compound & space group & case & theory & remark & result \\
\hline
Si-terminated Mo3Si(110) with an adlayer of I atoms & - & periodic surface cell of 1.35 square nanometres & rev-vdW-DF2 & - & work function Φ at 5.2 nm⁻² 4.86 eV; average net Bader charge on each adsorbate at 5.2 nm^-2 -0.33 e; work function Φ at 5.9 nm⁻² 4.83 eV; average net Bader charge on each adsorbate at 5.9 nm^-2 -0.33 e; work function Φ at 6.7 nm⁻² 4.97 eV; average net Bader charge on each adsorbate at 6.7 nm^-2 -0.32 e \\
clean Cu(111) & - & full inhibitor layer of trichloro(propyl)silane (bound by Si(nPr)Cl3 → SiC3H7Cl2* + Cl*), inhibitor coverage 2.0 nm⁻² (molecules), 1.48 nm² cell & r²SCAN+rVV10 & - & work function Φ 4.52 eV \\
layer of adsorbed C5H5 on a Pt(111) slab & - & periodic surface cell of 1.29 square nanometres & rev-vdW-DF2 & - & work function Φ at 0.8 nm⁻² 4.97 eV; average net Bader charge on each adsorbate at 0.8 nm^-2 0.12 e; work function Φ at 1.6 nm⁻² 4.28 eV; average net Bader charge on each adsorbate at 1.6 nm^-2 0.05 e; work function Φ at 2.3 nm⁻² 3.87 eV; average net Bader charge on each adsorbate at 2.3 nm^-2 -0.04 e \\
Al1 Ir1 & Pm-3m & freestanding (110) thin film (t = 0.64 nm), slab of 3 atomic layers, ordered Cl adlayer (7.9 atoms/nm²) on the top surface & r2SCAN meta-GGA & this method missed its lab check on elements' work functions & work function Φ averaged over both faces 5.20 eV \\
nickel disilicide (NiSi2) & Fm-3m & freestanding (111) thin film (t = 4.97 nm), 48 atomic planes, both surfaces ending in Si 0.78 Å above the adjacent Ni plane as cut & PBEsol on rescaled r²SCAN geometries & this method missed its lab check on elements' work functions & work function 4.59 eV \\
Al-terminated Al3Ti(110) with an adlayer of F atoms & - & periodic surface cell of 1.4 square nanometres & rev-vdW-DF2 & the surface itself rearranges & work function Φ at 12.9 nm⁻² 4.74 eV; average net Bader charge on each adsorbate at 12.9 nm^-2 -0.93 e; work function Φ at 17.1 nm⁻² 4.80 eV; average net Bader charge on each adsorbate at 17.1 nm^-2 -0.91 e \\
nickel (111) surface with adsorbed HCOO & - & periodic surface cell of 0.85 square nanometres & rev-vdW-DF2 & - & work function Φ at 1.2 nm⁻² 5.04 eV; average net Bader charge on each adsorbate at 1.2 nm^-2 -0.59 e; work function Φ at 2.4 nm⁻² 4.80 eV; average net Bader charge on each adsorbate at 2.4 nm^-2 -0.60 e; work function Φ at 3.5 nm⁻² 4.59 eV; average net Bader charge on each adsorbate at 3.5 nm^-2 -0.59 e \\
bare Mo(110) & - & inhibitor layer of hexanethiol (bound by HexSH → C6H13* + S* + ½ H2), 1.54 nm² cell, 0.7 molecules per nm² & r²SCAN+rVV10 & the first product reacted further; this form may be reached only by further steps & work function Φ 4.14 eV \\